DFT results

NZr3 (P6322), same cell size and shape as Zr3O; MS1 (remark: doubtful: the average over energy may be far from the value at the Fermi level itself, and can even change the other way); DOS within ~0.2 eV of EF: 0.610 states/eV per atom
MoSi2Zr2 (C2/m); DFT (r2SCAN); E_form: -0.75 eV atom⁻¹